First-principles data

Calculations on a tin-on-molybdenum substitution (SnMo) in molybdenum disilicide (I4/mmm, tetragonal) with PBEsol on r²SCAN geometries (remark: not checked against measurements; may not be converged with the cell's size) yield a dissolution energy of Sn with elemental bulk Sn and Mo as reference states of 5.94 eV.
With r²SCAN+rVV10, we obtain for the reaction H2O(g) → OH* + H* (dissociative adsorption) at two bonded surface atoms (bare Si and bare Si) on otherwise H-terminated Si(110) (1.25 nm² cell) a transition-state interatomic distance of the O–Si bond made in the reaction of 1.82 Å, a transition-state interatomic distance of the H–Si bond made in the reaction of 1.88 Å, a TS bond length of the O–H bond that is cleaved of 1.26 Å and a lower limit of the transition-state imaginary frequency of 1306 1/cm.
With r²SCAN+rVV10, we obtain for Ba-doped monoclinic ZrO$_2$ (P21/c) with Ba on 3.12% of cation sites and charge-compensating vacancies on 1.56% of O sites (stress-free, one quasi-random Zr31BaO63 cell) an effective CN of Ba of 5.8, an average length of bonds to Ba of 2.553 Å, an effective CN of Zr of 6.6, an average length of bonds to Zr of 2.140 Å, an effective CN of O of 3.4 and an average length of bonds to O of 2.142 Å.
Calculations on Ta5 cluster adsorbed on clean TaC(100) (lowest flat-lying form) with r²SCAN+rVV10 yield a shortest intracluster Ta–Ta distance of 2.61 Å, a shortest adsorbate–C(surface) distance of 2.01 Å, a Q$_{Bader}$ of the cluster of 1.58 e, a net spin magnetization of the cluster by Hirshfeld partitioning of 2.1 Bohr magnetons and an E$_{adh}$ (vs. isolated cluster at its as-adsorbed geometry, positive if bound) of 19.94 eV.
With r2SCAN, we obtain for an O atom (neighbours Zn at 2.06 Å (which has 3 O), Zn at 2.08 Å (4 O), Zn at 2.09 Å (5 O), In at 2.14 Å (5 O); 2.6 Å from the defect) at an O vacancy holding one H (charge +1; as H on metal; the missing O was bonded to 1 In and 3 Zn; nearest metals Zn at 2.0 Å, Zn at 2.0 Å, In at 2.4 Å, Zn at 2.4 Å and Zn at 3.2 Å) in In-Zn-O in the amorphous phase (In:Zn at. ratio 1:3) (remark: such values missed their lab check; a learned potential made the glass) a NQCC C_Q for ¹⁷O of 5.04 MHz and an asymmetry parameter of the nuclear quadrupole interaction of 0.53.
Calculations on the gas-phase dissociative ionization e⁻ + PhOMe → Ph⁺ + OCH3 + 2 e⁻ (parent molecule: anisole) with ωB97M-V//ωB97X-D3(BJ) yield a thermochemical threshold at 0 K of 12.38 eV.
With r²SCAN ΔSCF on r²SCAN+rVV10 geometries, we obtain for a surface Al atom (bonded to 5 O; 1.5 Å below the adsorbate-free surface's top heavy atom) beside intact adsorbed MoF6 on clean (0001)-oriented α-Al$_2$O$_3$ surface (coverage 0.73 per nm²) (remark: its lab check passed, but had no case like this; partly dissociated, with a bond stretched by over 18%; at best metastable, as a reacted form is lower; a bond of the surface opens) an Al 2p3/2 relative binding energy (substrate line set to zero) of 0.21 eV, a ΔBE_initial(Al 2p3/2) vs. substrate peak of 0.07 eV and an Al 2p3/2 core-level shift from the substrate line (final-state part only) of 0.14 eV.
Calculations on Cl on O's site in amorphous Ga-Zn oxide (Ga:Zn = 1:5) (at an O site originally bonded to Ga at 1.82 Å, Ga at 1.84 Å, Zn at 1.98 Å, Fermi level at the conduction band minimum, against ½Cl2 and ½O2) with HISS (remark: a learned potential made the glass; not checked against measurements; one site in one model; the ion has left its site, so it's more like an interstitial near a neutral vacancy) yield a ΔE$_f$ (charge -1) of 1.78 eV.
Calculations on the isolated neutral Be–Rb diatomic system (lowest electronic state found, relative to the separate atoms) with scalar-relativistic MP2 (remark: not checked against measurements) yield an interatomic potential energy U(r) at r = 0.1 Å of 10255.4 eV, an interatomic potential energy U(r) at r = 0.125 Å of 7096.4 eV, an interatomic potential energy U(r) at r = 0.15 Å of 5128.7 eV, an interatomic potential energy U(r) at r = 0.2 Å of 2951.6 eV, an interatomic potential energy U(r) at r = 0.25 Å of 1887.6 eV and an interatomic potential energy U(r) at r = 0.3 Å of 1303.9 eV.
Calculations on the initial uptake of Mo(CO)6 after the inhibitor butyl(dimethylamino)dimethylsilane (100 Pa; a layer with a one-molecule gap in each cell wherever it stays) on bare Mo(110) vs. amorphous Si$_3$N$_4$ (4.3 nm⁻² NH$_2$, 4.3 nm⁻² NH) (precursor at 10 Pa) with transition-state theory on rev-vdW-DF2//r²SCAN+rVV10 (no better than guessing on published processes) (remark: this method missed its lab check on sticking probabilities; first steps on ideal surfaces, not a film's selectivity; one patch of a glass that a learned potential made; the slab has a lower form; this approach missed its lab check on selectivity; uptake on Mo(110) may be too high) yield a log10 of the uptake selectivity for Mo(110) over Si$_3$N$_4$ (ratio of rates) at 150 °C of 13.2, a log10 of the uptake selectivity for Mo(110) over Si$_3$N$_4$ (ratio of rates) at 250 °C of 11.5 and a log10 of the uptake selectivity for Mo(110) over Si$_3$N$_4$ (ratio of rates) at 350 °C of 10.3.
Calculations on (benzene)(1,3-cyclohexadiene)ruthenium adsorbed on β-Si3N4(0001) with 6.0 F and 6.0 NH per nm² (coverage 0.67 per nm², intact) with r²SCAN+rVV10 (remark: not checked against measurements) yield an adsorption energy, negative when adsorption is favourable of -0.69 eV.
Calculations on an In atom (bonded to 5 O; to 6 O without the defect; 3.02 Å from the defect) at an O vacancy (charge +2; the missing O was bonded to 2 In and 2 Zn; nearest metals In at 2.0 Å, Zn at 2.3 Å, Zn at 2.3 Å, In at 3.0 Å and Zn at 3.4 Å) in amorphous 3:1:1 indium-gallium-zinc oxide with r2SCAN (remark: not checked against measurements; a learned potential made the glass; includes a lasting rearrangement of the glass; without the cell's charged background, about 0.2 eV higher per unit of positive charge; with the core hole its sign may differ) yield an initial-state In 1s core-level binding energy shift relative to the In average in the defect-free film of -0.36 eV and a change in the atom's initial-state In 1s binding energy on introducing the defect of 0.18 eV.